Simulation summary

ordered Cd₀.₄Hg₀.₆Se₀.₄Te₀.₂S₀.₄ (space group Pm) by PET-OMat-S (machine-learned potential) -> transverse wave speed cT in a polycrystalline solid 1.501 km s⁻¹, Debye temperature from elastic wave velocities 161.5 K